Simulation summary

Q: What does r²SCAN give for a (11-22)-oriented surface of HHoSe in P-6m2, No. 187 (top layer HHoSe, then HHoSe) (remark: 4f levels left out)?
A: The theoretical surface electronic gap is 2.02 eV.

Q: What does r²SCAN give for a (01-1)-oriented surface of litidionite (CuKNaO10Si4) (top layer a half-occupied layer of O, then Si, O, a half-occupied layer of O and O)?
A: The theoretical surface electronic gap is 1.08 eV.

Task: estimate the r²SCAN result for a (001)-oriented surface of Ge2Na2O7Zr in P-1, No. 2 (top layer NaO, then GeO2).
Answer: theoretical surface electronic gap 3.38 eV

Q: What does r²SCAN give for a (110)-oriented surface of CrInS4Zn in Imma, No. 74 (top layer a half-occupied layer of Zn, then S)?
A: The theoretical surface electronic gap is 1.43 eV.